Simulation summary

cubic Y2O3 in Ia-3, Sn on Y's site, on the Y site with 6 O neighbours at a mean 2.28 Å, net spin 0 μB at charge +1 and 1 μB at charge 0 / HSE06 hybrid DFT (remark: one charge is never the lowest (negative U); the host also self-traps holes; such barriers missed their lab check, and real ones can be far lower) / classical capture barrier from the configuration-coordinate curves (hole capture at charge 0): 1.44 eV
monoclinic gallium(III) oxide, Ca dopant on a Ga site paired with an O-site vacancy, with the Ga site 4-coordinated by O (⟨d⟩ = 1.84 Å) and the O site 3-coordinated by Ga (⟨d⟩ = 1.91 Å), net spin moment 1 μ_B at q = +2, 0 μ_B at q = +1, q = +1 metastable / HSE06 hybrid DFT (remark: the host also self-traps holes; such barriers missed their lab check, and real ones can be far lower) / classical capture barrier from the configuration-coordinate curves (hole capture at charge +1): 0.10 eV
α-gallium(III) nitride, Be dopant on a Ga site paired with a N-site vacancy, spin state with total moment 0 μB for defect charge +2 and 1 μB for defect charge +1 / HISS (remark: one charge is never the lowest (negative U); from an extrapolated curve; such barriers missed their lab check, and real ones can be far lower) / classical capture barrier from the configuration-coordinate curves (electron capture at charge +2): 0.49 eV
diamond cubic Si in Fd-3m, In on Si's site next to Zn on Si's site, net spin 1 μB at charge 0 and 0 μB at charge -1 / HISS (remark: such barriers missed their lab check, and real ones can be far lower) / classical capture barrier from the configuration-coordinate curves (electron capture at charge 0): 1.39 eV / Marcus capture barrier (electron capture at charge 0): 2.31 eV / Marcus capture barrier (hole capture at charge -1): 0.12 eV
zinc-blende GaP in F-43m, vacancy of P, net spin 0 μB at charge -1 and 1 μB at charge -2 / HISS (remark: one charge is never the lowest (negative U); such barriers missed their lab check, and real ones can be far lower) / classical capture barrier from the configuration-coordinate curves (electron capture at charge -1): 0.02 eV / Marcus capture barrier (electron capture at charge -1): 0.02 eV
cubic zinc(II) selenide, Ge dopant on a Zn site, spin state with total moment 0 μB for defect charge +2 and 1 μB for defect charge +1 / HISS (remark: from an extrapolated curve; such barriers missed their lab check, and real ones can be far lower) / classical capture barrier from the configuration-coordinate curves (electron capture at charge +2): 0.30 eV
θ-aluminum oxide in C2/m, Si dopant on an Al site, aluminum site having 4 oxygen neighbours, mean distance 1.77 Å, excess of spin-up over spin-down worth 1 μB at charge 0 and 0 μB at charge -1 / HISS (remark: one charge is never the lowest (negative U); a lower electronic state was found; such barriers missed their lab check, and real ones can be far lower) / classical capture barrier from the configuration-coordinate curves (electron capture at charge 0): 0.17 eV / Marcus capture barrier (electron capture at charge 0): 0.16 eV
4H-silicon carbide, N dopant on a C site paired with a C-site vacancy, hexagonal and quasi-cubic C sites, net spin 0 μB at charge +1 and 1 μB at charge 0, metastable configuration at charge +1 / r2SCAN meta-GGA (remark: from an extrapolated curve; such barriers missed their lab check, and real ones can be far lower) / classical capture barrier from the configuration-coordinate curves (electron capture at charge +1): 0.32 eV / classical capture barrier from the configuration-coordinate curves (hole capture at charge 0): 0.42 eV
alpha-quartz silicon dioxide in P3221, Ge dopant on a Si site paired with an interstitial Na atom, net magnetization 0 μB (q = +1), 1 μB (q = 0), metastable geometry for q = 0 / r2SCAN meta-GGA (remark: one charge is never the lowest (negative U); from an extrapolated curve; such barriers missed their lab check, and real ones can be far lower) / classical capture barrier from the configuration-coordinate curves (electron capture at charge +1): 0.07 eV / Marcus capture barrier (electron capture at charge +1): 0.07 eV / Marcus capture barrier (hole capture at charge 0): 0.74 eV
HfZrO4 in Pc, interstitial N, net spin 1 μB at charge 0 and 0 μB at charge -1 / HSE06 hybrid DFT (remark: one vibration describes it poorly; the host also self-traps holes; such barriers missed their lab check, and real ones can be far lower) / classical capture barrier from the configuration-coordinate curves (hole capture at charge -1): 0.26 eV / Marcus capture barrier (hole capture at charge -1): 0.13 eV
ZnTe (zinc telluride) in F-43m, Ni dopant on a Zn site, spin state with total moment 2 μB for defect charge 0 and 1 μB for defect charge -1 / DD-r2SCAN (remark: from an extrapolated curve; such barriers missed their lab check, and real ones can be far lower) / classical capture barrier from the configuration-coordinate curves (hole capture at charge -1): 1.82 eV
beta-silicon nitride, B dopant on a Si site paired with an O dopant on a N site, N sublattice position coordinated by 3 Si atoms, mean separation 1.74 Å, total spin magnetization 1 μB (charge state -1), 0 μB (charge state -2), metastable state of the -1 defect / HISS (remark: one charge is never the lowest (negative U); the pair isn't bound at some charges; such barriers missed their lab check, and real ones can be far lower) / classical capture barrier from the configuration-coordinate curves (electron capture at charge -1): 0.00 eV / Marcus capture barrier (electron capture at charge -1): 0.00 eV / Marcus capture barrier (hole capture at charge -2): 1.10 eV
m-hafnia, Si dopant on a Hf site paired with an O-site vacancy, oxygen site having 3 hafnium neighbours, mean distance 2.08 Å, excess of spin-up over spin-down worth 0 μB at charge 0 and 1 μB at charge -1 / HISS (remark: one vibration describes it poorly; the carrier changes its orbital on the way; from an extrapolated curve; such barriers missed their lab check, and real ones can be far lower) / classical capture barrier from the configuration-coordinate curves (electron capture at charge 0): 0.05 eV
h-boron nitride, O dopant on a N site, spin state with total moment 0 μB for defect charge +1 and 1 μB for defect charge 0 / HISS (remark: the carrier changes its orbital on the way; such barriers missed their lab check, and real ones can be far lower) / classical capture barrier from the configuration-coordinate curves (hole capture at charge 0): 2.38 eV
antiferrodistortive STO, Mn dopant on a Ti site, spin state with total moment 4 μB for defect charge -1 and 5 μB for defect charge -2 / HISS (remark: the carrier changes its orbital on the way; depends on the cell's size; may include a distortion of the host itself; such barriers missed their lab check, and real ones can be far lower) / classical capture barrier from the configuration-coordinate curves (electron capture at charge -1): 0.04 eV / Marcus capture barrier (electron capture at charge -1): 0.04 eV / Marcus capture barrier (hole capture at charge -2): 0.40 eV
cubic indium(III) oxide, Mo dopant on an In site paired with an In-site vacancy, on In bonded to 6 O at 2.19 Å on average and In bonded to 6 O at 2.19 Å on average, magnetization 1 μB per cell at charge +3 and 0 μB per cell at charge +2 / DD-r2SCAN (remark: one charge is never the lowest (negative U); the host also self-traps holes; from an extrapolated curve; such barriers missed their lab check, and real ones can be far lower) / classical capture barrier from the configuration-coordinate curves (hole capture at charge +2): 0.03 eV
C in Fd-3m, Ge on C's site next to interstitial H, net spin 1 μB at charge 0 and 0 μB at charge -1, in a metastable form at charge 0 / DD-r2SCAN (remark: the pair isn't bound at some charges; such barriers missed their lab check, and real ones can be far lower) / classical capture barrier from the configuration-coordinate curves (electron capture at charge 0): 1.85 eV
rutile titania in P42/mnm, Pd dopant on a Ti site, spin state with total moment 1 μB for defect charge -1 and 2 μB for defect charge -2 / r2SCAN meta-GGA (remark: a lower electronic state was found; depends on the cell's size; such barriers missed their lab check, and real ones can be far lower) / classical capture barrier from the configuration-coordinate curves (electron capture at charge -1): 0.01 eV / Marcus capture barrier (electron capture at charge -1): 0.01 eV
zinc-blende gallium(III) arsenide in F-43m, As-site vacancy paired with an interstitial H atom, spin state with total moment 1 μB for defect charge -1 and 0 μB for defect charge -2 / r2SCAN meta-GGA (remark: one charge is never the lowest (negative U); the same atoms are lower as another defect; one vibration describes it poorly; such barriers missed their lab check, and real ones can be far lower) / classical capture barrier from the configuration-coordinate curves (electron capture at charge -1): 0.18 eV
wurtzite zinc(II) oxide, Cu dopant on a Zn site paired with a Zn-site vacancy, net magnetization 2 μB (q = -1), 1 μB (q = -2), metastable geometry for q = -1 / r2SCAN meta-GGA (remark: from an extrapolated curve; such barriers missed their lab check, and real ones can be far lower) / classical capture barrier from the configuration-coordinate curves (hole capture at charge -2): 0.19 eV
monoclinic zirconium dioxide in P21/c, Au dopant on a Zr site, spin state with total moment 0 μB for defect charge +1 and 1 μB for defect charge 0 / r2SCAN meta-GGA (remark: one charge is never the lowest (negative U); the carrier changes its orbital on the way; one vibration describes it poorly; the host also self-traps holes; from an extrapolated curve; such barriers missed their lab check, and real ones can be far lower) / classical capture barrier from the configuration-coordinate curves (hole capture at charge 0): 0.60 eV / Marcus capture barrier (hole capture at charge 0): 0.60 eV
zinc-blende indium(III) phosphide, Cu dopant on an In site, spin state with total moment 1 μB for defect charge -1 and 0 μB for defect charge -2 / HISS (remark: from an extrapolated curve; such barriers missed their lab check, and real ones can be far lower) / classical capture barrier from the configuration-coordinate curves (hole capture at charge -2): 0.78 eV
sinoite (disilicon dinitride oxide), O-on-N antisite defect, net magnetization 0 μB (q = -1), 1 μB (q = -2), metastable geometry for q = -2 / HISS (remark: one charge is never the lowest (negative U); such barriers missed their lab check, and real ones can be far lower) / classical capture barrier from the configuration-coordinate curves (electron capture at charge -1): 0.40 eV
diamond-cubic germanium, substitutional C impurity paired with a substitutional P impurity, spin state with total moment 1 μB for defect charge 0 and 0 μB for defect charge -1 / r2SCAN meta-GGA (remark: the pair isn't bound at some charges; such barriers missed their lab check, and real ones can be far lower) / classical capture barrier from the configuration-coordinate curves (electron capture at charge 0): 0.01 eV / Marcus capture barrier (electron capture at charge 0): 0.01 eV / Marcus capture barrier (hole capture at charge -1): 0.22 eV
hexagonal lanthana, Ti dopant on a La site, spin state with total moment 1 μB for defect charge +2 and 0 μB for defect charge +1 / r2SCAN meta-GGA (remark: one charge would lose its carrier to a band; the host also self-traps holes; from an extrapolated curve; such barriers missed their lab check, and real ones can be far lower) / classical capture barrier from the configuration-coordinate curves (hole capture at charge +1): 0.22 eV / Marcus capture barrier (hole capture at charge +1): 0.23 eV
rutile germania in P42/mnm, Cd dopant on a Ge site, spin state with total moment 1 μB for defect charge -1 and 0 μB for defect charge -2 / HISS (remark: such barriers missed their lab check, and real ones can be far lower) / classical capture barrier from the configuration-coordinate curves (electron capture at charge -1): 1.44 eV / Marcus capture barrier (electron capture at charge -1): 1.80 eV / Marcus capture barrier (hole capture at charge -2): 0.24 eV
cubic aluminum arsenide, Al-on-As antisite defect, spin state with total moment 1 μB for defect charge -1 and 0 μB for defect charge -2 / HSE06 hybrid DFT (remark: the carrier changes its orbital on the way; from an extrapolated curve; such barriers missed their lab check, and real ones can be far lower) / classical capture barrier from the configuration-coordinate curves (hole capture at charge -2): 1.42 eV
zircon-type hafnium orthosilicate, N dopant on an O site, net magnetization 2 μB (q = +3), 1 μB (q = +2), metastable geometry for q = +2 / r2SCAN meta-GGA (remark: one charge is never the lowest (negative U); the same atoms are lower as another defect; the spin is unsure; such barriers missed their lab check, and real ones can be far lower) / classical capture barrier from the configuration-coordinate curves (hole capture at charge +2): 0.10 eV
InGaZnO4 (IGZO) in P2/m, Zn-on-Ga antisite defect paired with a Ga-site vacancy, cation-ordered structure, total magnetic moment 2 μB for q = 0 and 1 μB for q = -1 / DD-r2SCAN (remark: the carrier changes its orbital on the way; one vibration describes it poorly; such barriers missed their lab check, and real ones can be far lower) / classical capture barrier from the configuration-coordinate curves (electron capture at charge 0): 0.00 eV / Marcus capture barrier (electron capture at charge 0): 0.01 eV / Marcus capture barrier (hole capture at charge -1): 0.03 eV
wurtzite aluminum nitride, Zn dopant on an Al site paired with a N-site vacancy, spin state with total moment 1 μB for defect charge +1 and 0 μB for defect charge 0 / r2SCAN meta-GGA (remark: such barriers missed their lab check, and real ones can be far lower) / classical capture barrier from the configuration-coordinate curves (electron capture at charge +1): 1.91 eV / Marcus capture barrier (electron capture at charge +1): 2.03 eV / classical capture barrier from the configuration-coordinate curves (hole capture at charge 0): 0.00 eV / Marcus capture barrier (hole capture at charge 0): 0.00 eV